Calculated properties

1. baddeleyite-type hafnium(IV) oxide, pair made of an yttrium-for-hafnium substitution and an indium-for-hafnium substitution, charge -1, spin 1/2, about C1 symmetry, nucleus: O with 4 Hf at 2.14 to 2.26 Å, 2.69 Å from the atom with the most spin: HSE06 (remark: this charge is never the stable one) a_iso(¹⁷O) -4.54 MHz, anisotropic part b of the ¹⁷O hyperfine interaction (A∥ = a_iso + 2b) -4.76 MHz, ¹⁷O quadrupole coupling constant 0.69 MHz, EFG asymmetry parameter η 0.87, net spin within the atom's Voronoi cell 0.024 electrons, site-projected net spin of s character (PAW sphere) 0.001 electrons
2. corundum (aluminum(III) oxide), pair made of a zinc-for-aluminum substitution and a magnesium-for-aluminum substitution, charge -1, spin 1/2, about C1 symmetry, nucleus: O with 3 Al at 1.83 to 1.94 Å and 1 Zn at 1.92 Å, 3.92 Å from the atom with the most spin: r2SCAN on HSE06 geometries (remark: HSE06, which gave the structure, may spread the hole too far; in a test radical the isotropic part was over 25% off the all-electron value) a_iso(¹⁷O) -22.6 MHz, anisotropic part b of the ¹⁷O hyperfine interaction (A∥ = a_iso + 2b) -15.9 MHz